Q: What does HSE06@PBE give for trigonal ordered Ga$_{0.5}$Al$_{0.5}$As (space group P3m1, No. 156)?
A: The calculated band gap E$_{g}$ is 1.45 eV.

Task: estimate the DFT (PBE) result for the rutile IrO$_{2}$(100) surface (6.7-Å-thick slab).
Answer: N(E) within ~0.2 eV of E$_{F}$ 0.778 states/eV per atom